film of hexagonal chromium aluminum carbide (0001) on titanium dioxide (101) (I4_1/amd) by r²SCAN+rVV10 -> closest atomic contact across the interface 1.84 Å, potential step due to the interface dipole -0.50 eV